First-principles data

Crystal & Symmetry & Case & Theory & Remark & Result \\
\hline
In2AlP3 & P3m1, no. 156 & Cd substituting for In (site 3 of 4), 1 of 16 replaced & HSE & doubtful & net spin magnetic moment per cell 0.000 μB; largest single-site spin moment (m_max) 0.000 μB \\
Sr2GeO4 & P21/c & B substituting for Ge, 1 in 4 & TASK & - & net spin magnetic moment per cell 1 μB; largest single-site spin moment (m_max) 0.566 μB \\
VWMoMn & F-43m, no. 216 & neutral Mo vacancy, cell size N_atoms = 32 & PBEsol+SOC & doubtful & net spin magnetic moment per cell 0.188 μB; largest single-site spin moment (m_max) 0.112 μB; magnitude of the largest atomic orbital magnetic moment 0.002 μB \\
ordered Mg0.125Zn0.875O & R3m, no. 160 & Sn substituting for Zn (site 4 of 7), 1 of 21 replaced & r²SCAN+rVV10 & - & net spin magnetic moment per cell 0.000 μB; largest single-site spin moment (m_max) 0.000 μB \\